Calculated properties

Calculations on Ir_Zr in monoclinic zirconia (P21/c) (q = 0, S = 1/2, approximately C1 symmetry) with PBEsol on HSE06 geometries yield a net spin on all the Ir atoms of 0.66 electrons, a net spin on all the O atoms of 0.31 electrons and a net spin on all the Zr atoms of 0.03 electrons.